HSE06 ΔSCF on r2SCAN+rVV10 geometries gives a surface Zr atom (bonded to 7 O, and to O of the adsorbate; 1.5 Å below the adsorbate-free surface's top heavy atom) beside intact adsorbed O3 on clean (-111) face of ZrO2 in the monoclinic phase (coverage 0.75 × 10¹⁴ cm⁻²) (remark: its lab check passed, but had no case like this; its calibration, in a metal, may not carry over; less sure for a transition metal in a compound) a Zr 3d5/2 core ionization energy (relative to the vacuum level of the surface with no adsorbate, calibrated using one experimental peak) of 186.80 eV.